At the r2SCAN+rVV10 level, Co-substituted W(110) with 25% Co in the first atomic layer (remark: the added element's arrangement is assumed) shows a work function of 4.8 eV.

At the DFT-LDA level, polar o-ZrO2 (Pca2_1) with a cation sublattice that is 12.5% Ta and 3.12% vacant, the vacancies compensating the Ta (unstressed, one Zr27Ta4O64 special quasi-random structure, single-domain, long axis labelled 1, positive 3 along the polarization relative to the fluorite parent phase) (remark: not checked against measurements) shows a piezoelectric constant d33 of -4.9 pm/V, a piezoelectric constant d31 of -0.9 pm/V, a piezoelectric constant d32 of -2.7 pm/V, a piezoelectric constant d15 of -1.9 pm/V, a piezoelectric constant d24 of 11.5 pm/V and a piezoelectric constant d33,f of a clamped film (along c) of -6.18 pm/V.

According to PBE0-D3(BJ)//ωB97X-D3(BJ), the gas-phase dissociative electron attachment e⁻ + FeCp(SiH3)(CO)2 → Fe(SiH3)(CO)2 + Cp⁻ (remark: not checked against measurements; the double hybrid and the other functionals disagree; a ground state's spin is unsure) has a thermochemical threshold energy at 0 K of 2.37 eV.

At the transition-state theory on HSE06-D3(BJ)//r2SCAN+rVV10 level, the reaction As (adatom) + Si (top layer) → As (top layer) + Si (adatom) (an adatom's exchange into the top layer) on clean Si0.5Ge0.5(001)-(2×1) surface of a layer commensurate with the silicon lattice (−2.0% in-plane strain) (2.36 nm² surface cell) (remark: not checked against measurements; one random arrangement of the alloy) shows a log10 of the rate constant of crossing the barrier in s⁻¹ (400 °C) of 5.8, a log10 of the rate constant of crossing the barrier in s⁻¹ (600 °C) of 7.5, a log10 of the rate constant of crossing the barrier in s⁻¹ (800 °C) of 8.5 and a log10 of the rate constant of crossing the barrier in s⁻¹ (1000 °C) of 9.2.

At the ωB97M-V//PBE0-D3(BJ) in PySCF level, the gas-phase reaction BiH2(NEt2) → BiH + HNEt2 (remark: not checked against measurements; spin-orbit coupling is treated only roughly) shows a reaction enthalpy at 298 K of -31.8 kJ/mol.

At the r²SCAN level, O migration by the interstitial mechanism in RuSi (space group Pm-3m) (at the highest saddle for diffusion in three dimensions, O next to 1 Si and 2 Ru) shows a shortest O-Si distance of 1.69 Å, a shortest O-Ru distance of 1.97 Å, a distance of O from the nearest ideal Si site of 1.49 Å and a length of O's hop of 1.13 Å.

According to ωB97X-D3(BJ), gaseous PI⁻ (doublet, anion of: phosphorus monoiodide) has a P-I distance of 2.477 Å.

According to LAK + Boltzmann transport with a constant mean free path, Li7Pb2 (space group P-3m1, No. 164) (r²SCAN geometry) (remark: the same calculation in r2SCAN missed its lab check; so anisotropic that a polycrystal's value can lie far from the mean) has an apparent carrier density from the size of the mean Hall coefficient at 295 K of 0.743 ×10²² cm⁻³ and a Hall mobility at 295 K per nm of mean free path of 3.53 cm²/(V s).

At the r2SCAN-D4//ωB97X-D3(BJ) level, the gas-phase conversion of SiH3N(CH3)2 to SiH3OCHO via protonolysis by HCOOH with release of HN(CH3)2 shows a reaction enthalpy at 298 K of -33.2 kJ/mol.

According to r2SCAN+rVV10, the reaction Si-H* + Hf(NMe2)4 → Si-Hf(NMe2)3* + HNMe2 (ligand exchange on a hydrogen-ended surface) on H:Si0.5Ge0.5(100)-2×1 (two H per dimer, one on each atom) (1.22 nm² surface cell) (remark: one random arrangement of the alloy) has a H-N distance at the transition state (a bond that the reaction forms) of 1.32 Å, a Hf-Si distance at the transition state (a bond that the reaction forms) of 4.42 Å, a Si-H distance at the transition state (a bond that the reaction breaks) of 1.82 Å, a Hf-N distance at the transition state (a bond that the reaction breaks) of 2.15 Å and a lower bound on the transition state's imaginary frequency of 909 cm-1.

At the HSE level, Ca on Al's site in wurtzite AlN (space group P63mc) (with the pure elements as reservoirs) (remark: a lower state may be missing; not checked against measurements) shows a formation energy with Fermi level in mid gap of 3.14 eV, a most stable charge with Fermi level in mid gap of -1 e, a formation energy with Fermi level at valence band top (charge +1) of 4.46 eV, a formation energy with Fermi level at valence band top (charge 0) of 4.93 eV and a formation energy with Fermi level at valence band top (charge -1) of 5.94 eV.

At the ωB97M(2)//PBE0-D3(BJ) level, the gas-phase reaction GeMe3(nPr) → GeHMe3 + propene (remark: not checked against measurements) shows a reaction enthalpy at 298 K of 107.4 kJ/mol.

At the r2SCAN ΔSCF level, an In atom (neighbours O at 2.09, 2.13, 2.21, 2.22 and 2.40 Å; H at 2.00 Å; nearest metal In at 3.35 Å; 2.0 Å from the defect) at interstitial H (charge -1; as H on metal; nearest metals In at 2.0 Å, In at 2.0 Å, In at 2.6 Å, In at 2.8 Å and In at 3.4 Å) in amorphous In2O3 (remark: not checked against measurements; a learned potential made the glass; usually not the lowest form at this charge; without the cell's charged background, about 0.2 eV higher per unit of positive charge) shows a core-level In 3d binding-energy shift (relative to its element's mean in the defect-free film) of -0.28 eV.

At the B2GP-PLYP-D3(BJ)//ωB97X-D3(BJ) level, gaseous YCl3(SMe2) (name: trichloro(dimethyl sulfide)yttrium) (remark: not checked against measurements) shows a vertical ionization energy of 10.68 eV, an adiabatic ionization energy of 9.35 eV and an adiabatic electron affinity (the anion is in loosely held pieces) of 1.32 eV.

At the ωB97M-V//ωB97X-D3(BJ) level, the gas-phase dissociation SnH2(py)⁺ → SnH(py) + H⁺ (py: pyridine) (remark: not checked against measurements) shows a dissociation energy at 0 K of 9.37 eV.

According to GGA-PBEsol, Hf-substituted rutile TiO2 (1 Hf_Ti per 8-f.u. cell) (0% biaxially strained (001) layer, C2/m symmetry, axes in the ideal rutile setting, a ≤ b) (remark: not checked against measurements) has a lattice constant a of 4.631 Å, a lattice constant b of 4.631 Å, a lattice constant c of 2.977 Å, a volume per formula unit of 31.92 Å³ and a largest deviation of a cell angle from 90° of 0.7 degrees.